[r²SCAN] N-doped 4H-SiC (P6₃mc, 3.0×10²¹ cm⁻³, 6.25% of C sites substituted), periodic array of neutral dopants, site beside 4 Si (quasi-cubic), at the undoped r2SCAN lattice, site symmetry 3m (remark: not checked against measurements; another form is close in energy, and other methods may prefer it): difference in Fermi level depth in the conduction band (with SOC minus without, undoped host, rigid bands, equal electron count) = 0.000 eV
[PBEsol (partly with r2SCAN force constants) + T-matrix and Boltzmann transport] alpha-Al2O3, In_Al center, charge state -2, off-center In, free-carrier scattering neglected, defect concentration 1×10²⁰ cm⁻³ (remark: the same calculation in r2SCAN missed its lab check on dopants that give free carriers; the defect's scattering is probably a little low): average phonon-defect scattering rate at 2 THz = 4.1 ns⁻¹, average phonon-defect scattering rate at 3 THz = 220 ns⁻¹, average phonon-defect scattering rate at 4 THz = 350 ns⁻¹, average phonon-defect scattering rate at 6 THz = 180 ns⁻¹, average phonon-defect scattering rate at 8 THz = 210 ns⁻¹, average phonon-defect scattering rate at 12 THz = 270 ns⁻¹